Simulation summary

Task: estimate the PBEsol on r2SCAN+rVV10 geometries result for a free-standing (001) slab of polar orthorhombic (Pca21) HfO2 with 6 cation layers (polar c axis, 1×2 cell, 2 OH⁻ on the P+ face and 2 H⁺ on the P− face, 2 Sm_Hf + 1 V_O per 52 Å² cell, Sm in the outermost cation layer of the P− face) (remark: the same calculation in r2SCAN+rVV10 missed its lab check; the doped film is only metastable with the dopants in the middle).
Answer: segregation energy from the film's middle (negative if favorable) -0.340 eV per Sm